Calculated properties

Task: estimate the HSE06 ΔSCF on r2SCAN+rVV10 geometries result for a Cl atom (in C6H18Cl2GeSbSi2; bonded to Ge; accepting an H bond from O; one of 2 alike) of the adsorbed product of the step O-GeCl3* + Sb(SiMe3)3 → O-GeCl2(Sb(SiMe3)2)* + SiMe3Cl (earlier: GeCl4 binds at O-H and loses Cl as HCl) on α-cristobalite SiO2(101) with 4.9 Q³ silanols/nm² (coverage 0.61 per nm²) (remark: its lab check passed, but had no case like this; the product may have lower forms; less sure, as electrons probably drifted into a level that the hole pulls down).
Answer: Cl 2p3/2 binding energy (referenced to the vacuum level of the adsorbate-free surface, calibrated to one measured line) 205.15 eV

Q: What does HSE06 ΔSCF on r2SCAN+rVV10 geometries give for a surface Cl atom (bonded to Si of the adsorbate; 3.6 Å above the adsorbate-free surface's top heavy atom) beside reacted Si2H6 (split into ClH3Si (with Cl from the slab, with no bond to the surface) and SiH3 (on Ge)) on Cl-terminated Si0.5Ge0.5(100)-(2×1) (one Cl per dimer atom) (coverage 0.82 per nm²) (remark: its lab check passed, but had no case like this; one random arrangement of the alloy; other products may be lower)?
A: The Cl 2p3/2 binding energy (referenced to the vacuum level of the adsorbate-free surface, calibrated to one measured line) is 205.21 eV.

Q: What does PBEsol ΔSCF on r2SCAN+rVV10 geometries give for a Cl atom (bonded to Si of the surface) of reacted WCl6 (split into Cl5W (on Co and Si) and Cl (on Si)) on bare CoSi2(111), ending in a Si-Co-Si trilayer (coverage 0.91 per nm²) (remark: its lab check passed, but had no case like this; other products may be lower)?
A: The binding energy of the Cl 2p3/2 photoemission line (zero at the Fermi level, calibrated using one measured line) is 198.34 eV.

Q: What does PBEsol ΔSCF on r2SCAN+rVV10 geometries give for a Cl atom (bonded to Si; one of 2 alike) of intact adsorbed SiHCl3 on bare AlN (10-10) substrate (coverage 1.08 per nm²) (remark: its lab check passed, but had no case like this; partly dissociated, with a bond stretched by over 18%; at best metastable, as a reacted form is lower)?
A: The Cl 2p3/2 binding energy (referenced to the vacuum level of the adsorbate-free surface, calibrated to one measured line) is 204.79 eV.

Task: estimate the r2SCAN ΔSCF on r2SCAN+rVV10 geometries result for a Cl atom (in Cl3Ti; bonded to Ti; one of 3 alike) of the adsorbed product of the step O-H* + TiCl4 → O-TiCl3* + HCl on fully oxygen-covered TiN(111), with the O adatoms extending the N sublattice and a third of them carrying H (coverage 1.08 per nm²) (remark: its lab check passed, but had no case like this; an idealized termination; the product may have lower forms).
Answer: binding energy of the Cl 2p3/2 photoemission line (zero at the Fermi level, calibrated using one measured line) 197.92 eV

Q: What does HSE06 ΔSCF on r2SCAN+rVV10 geometries give for a surface Cl atom (bonded to Hf of the adsorbate; accepting an H bond from O; level with the adsorbate-free surface's top heavy atom) beside the adsorbed product of the step O-H* + Hf(NEtMe)4 → O-Hf(NEtMe)3* + HNEtMe on chlorinated α-Al2O3(0001), with 5.1 terminal Cl and 5.1 bridging OH per nm² (coverage 0.73 per nm²) (remark: its lab check passed, but had no case like this; the product may have lower forms)?
A: The Cl 2p3/2 binding energy (referenced to the vacuum level of the adsorbate-free surface, calibrated to one measured line) is 205.16 eV.

Q: What does r2SCAN ΔSCF on r2SCAN+rVV10 geometries give for a Cl atom (bonded to Si, and to Ir of the surface) of intact adsorbed SiCl2 on pristine Ir(111) (coverage 0.98 per nm²) (remark: its lab check passed, but had no case like this; at best metastable, as a reacted form is lower)?
A: The binding energy of the Cl 2p3/2 photoemission line (zero at the Fermi level, calibrated using one measured line) is 198.76 eV.

Q: What does PBEsol ΔSCF on r2SCAN+rVV10 geometries give for a Cl atom (bonded to Ta; Cl-Ta 2.29 Å; one of 2 alike) of intact adsorbed TaCl5 on monoclinic HfO2 (-111) surface after fluorination (18.3 × 10¹⁴ F atoms/cm²) (coverage 0.76 per nm²) (remark: its lab check passed, but had no case like this; the surface is metastable, as it has a lower form; partly dissociated, with a bond stretched by over 18%; a bond of the surface opens)?
A: The Cl 2p3/2 binding energy (referenced to the vacuum level of the adsorbate-free surface, calibrated to one measured line) is 205.79 eV.

Q: What does r2SCAN ΔSCF on r2SCAN+rVV10 geometries give for a Cl atom (bonded to Cl, and to Ga of the surface) of intact adsorbed Cl2 on bare GaAs (110) substrate (coverage 0.74 per nm²) (remark: its lab check passed, but had no case like this; at best metastable, as a reacted form is lower; less sure, as electrons probably drifted into a level that the hole pulls down)?
A: The Cl 2p3/2 binding energy (referenced to the vacuum level of the adsorbate-free surface, calibrated to one measured line) is 203.85 eV.

Task: estimate the PBEsol ΔSCF on r2SCAN+rVV10 geometries result for a Cl atom (bonded to Zr; one of 3 alike) of intact adsorbed ZrCl4 on bare Ge(100) in the p(2×2) buckled-dimer reconstruction (coverage 0.78 per nm²) (remark: its lab check passed, but had no case like this).
Answer: Cl 2p3/2 binding energy (referenced to the vacuum level of the adsorbate-free surface, calibrated to one measured line) 203.22 eV

Task: estimate the r2SCAN ΔSCF on r2SCAN+rVV10 geometries result for a Cl atom (bonded to Ga; one of 2 alike) of intact adsorbed GaCl3 on Ru(0001), with a quarter layer of O in hcp hollows (2×2) (coverage 0.99 per nm²) (remark: its lab check passed, but had no case like this; at best metastable, as a reacted form is lower).
Answer: binding energy of the Cl 2p3/2 photoemission line (zero at the Fermi level, calibrated using one measured line) 198.73 eV

Task: estimate the HSE06 ΔSCF on r2SCAN+rVV10 geometries result for a Cl atom (in BClH3N2; bonded to B; accepting an H bond from N) of the adsorbed product of the step N-BCl2* + N2H4 → N-BCl(NHNH2)* + HCl (earlier: BCl3 binds at N-H and loses Cl as HCl) on (0001)-oriented β-Si3N4 with surface concentrations of 6.0 × 10¹⁴ NH2/cm² and 6.0 × 10¹⁴ NH/cm² (coverage 0.67 per nm²) (remark: its lab check passed, but had no case like this; the product may have lower forms).
Answer: Cl 2p3/2 binding energy (referenced to the vacuum level of the adsorbate-free surface, calibrated to one measured line) 203.88 eV